First-principles data

r²SCAN+rVV10 run on chlorinated rutile TiO2(110), with 2.6 terminal Cl and 2.6 bridging Cl per nm², surface Ti atom (bonded to 5 O, and to F of the adsorbate; 2.2 Å below the adsorbate-free surface's top heavy atom) beside reacted F2 (split into 2 × F (on Ti)), 0.87 nm⁻² coverage (remark: other products may be lower) finished: minimum Ti–O bond length = 1.96 Å, maximum Ti–O bond length = 2.22 Å, surface–adsorbate Ti–F bond length = 1.76 Å